Calculated properties

compound & space group & functional & r²SCAN band gap including spin–orbit coupling [eV] \\
\hline
KInPo2 & I4/mcm & r²SCAN with spin-orbit coupling & 0.39 \\
AgAuF₄ & C2/m, No. 12 & r²SCAN with spin-orbit coupling & 1.40 \\
Rb₄BiSnI₃ & R3m, No. 160 & r²SCAN with spin-orbit coupling & 0.05 \\
ReIrGa₂Al₂ & F222, No. 22 & r²SCAN with spin-orbit coupling & 0.95 \\
Cs2KYBr6 & Fm-3m & r²SCAN with spin-orbit coupling & 4.75 \\
Bi₂ZnTiO₆ & P4mm, No. 99 & r²SCAN with spin-orbit coupling & 1.06 \\
AgAuS & Pnma, No. 62 & r²SCAN with spin-orbit coupling & 0.75 \\
Zn₂AsI & I4̄2d, No. 122 & r²SCAN with spin-orbit coupling & 1.69 \\